compound & space group & system & functional & result & expt. \\
\hline
Y$_6$Ru$_8$BiSb & P2/m & - & PET-OMat-S (machine-learned potential) & Voigt–Reuss–Hill shear modulus 54.92 GPa; Young's modulus (Voigt–Reuss–Hill average) 143.6 GPa; Γ-point frequency of the computational cell's topmost phonon branch 221.5 cm-1; mixing enthalpy with respect to R$\bar{3}$m Y$_3$Ru$_4$Sb and R$\bar{3}$m Y$_3$Ru$_4$Bi 0.042 meV atom⁻¹; polycrystalline Poisson's ratio ν (Hill average) 0.307; longitudinal sound speed in the polycrystalline material 4.650 km s⁻¹ & - \\
zinc telluride (ZnTe) & P6$_4$22 & Co$_{\mathrm{Zn}}$, 1 of 12 replaced & DD-RSH-CAM & theoretical max. energy gap near E$_F$ 1.517 eV; theoretical ε(lowest unoccupied) − ε(highest occupied) 1.517 eV; M$_{tot}$ per cell 3 μB; largest atomic spin magnetic moment 2.786 μB & undoped ZnTe (phase not stated): band gap = 2.25 eV (direct, mainly room-temperature values) \\